Crystal & Space group & Case & Functional & Result \\
\hline
Li$_{2}$SnO$_{3}$ & C2/m & - & r2SCAN & G-modulus 58 GPa; Young's modulus (Y) 145 GPa \\
NaSnP & R3m & scheme: MBD-FI, parts: layers & HSE06 without dispersion (on r²SCAN+rVV10's structures) & HSE06 exfoliation energy without dispersion correction 60.0 meV Å⁻² \\